DFT results

With PBE0-D3(BJ), we obtain for gaseous SnF4(py) (py: pyridine) a Sn-F distance (centre to ligand) of 1.907 Å, a Sn-N distance (centre to ligand) of 2.247 Å, an intrinsic atomic orbital charge on the central Sn of 2.12 e and a Bader charge on the central Sn of 2.71 e. With ωB97X-D3(BJ), we obtain for gaseous SnFBr (name: bromofluorotin) a Sn-F distance of 1.938 Å, a Sn-Br distance of 2.488 Å and a Br-Sn-F angle of 97 degrees. With ωB97X-D3(BJ), we obtain for gaseous SnF2(OH) (name: difluoro(hydroxo)tin) a Sn-F distance (center to ligand) of 1.914 Å, a Sn-O distance of 1.955 Å, a F-Sn-F angle of 106 degrees, a smallest F-Sn-O angle of 105 degrees and a largest F-Sn-O angle of 106 degrees. Calculations on gaseous SnF(dmamp)⁺ (doublet, cation of: (1-dimethylamino-2-methyl-2-propoxo)fluorotin) with ωB97X-D3(BJ) yield a Sn-F distance of 1.904 Å, a Sn-O distance of 1.953 Å, a Sn-N distance of 2.224 Å, a F-Sn-N angle of 100 degrees, a F-Sn-O angle of 110 degrees and a N-Sn-O angle of 85 degrees. Calculations on gaseous SnF3I (name: trifluoroiodotin) with ωB97X-D3(BJ) yield a Sn-F distance (center to ligand) of 1.890 Å, a Sn-I distance of 2.570 Å, a F-Sn-F angle of 106 degrees and a F-Sn-I angle of 113 degrees. With ωB97X-D3(BJ), we obtain for gaseous SnF2Br⁻ (singlet, anion of: bromodifluorotin) a Sn-F distance (center to ligand) of 1.992 Å, a Sn-Br distance of 2.635 Å, a Br-Sn-F angle of 96 degrees and a F-Sn-F angle of 94 degrees. With PBE0-D3(BJ), we obtain for gaseous SnF2 a Sn-F distance (centre to ligand) of 1.934 Å, an intrinsic atomic orbital charge on the central Sn of 1.22 e and a Bader charge on the central Sn of 1.49 e. Calculations on gaseous SnFI (name: fluoroiodotin) with ωB97X-D3(BJ) yield a Sn-F distance of 1.940 Å, a Sn-I distance of 2.668 Å and a F-Sn-I angle of 97 degrees. With ωB97X-D3(BJ), we obtain for gaseous SnF2Br2⁻ (doublet, anion of: dibromodifluorotin) a Sn-F distance (center to ligand) of 1.952 Å, a Sn-Br distance (center to ligand) of 2.644 Å, a Br-Sn-Br angle of 154 degrees, a smallest Br-Sn-F angle of 98 degrees, a largest Br-Sn-F angle of 99 degrees and a F-Sn-F angle of 98 degrees.